Calculated properties

Within HSE, Sn2(BF4)F3 (No. 62) is found to have a computed minimum vertical gap between the valence and conduction bands of 5.41 eV.
Within r²SCAN+rVV10, CuCrAs2S6 (P-31c) (remark: the magnetic order is undecided) is found to have a highest magnetic moment on any atom of 2.75 Bohr magnetons, a saturation magnetization of 0.00 T and a lowest energy among non-FM spin configurations, referenced to FM of -1 meV per magnetic atom.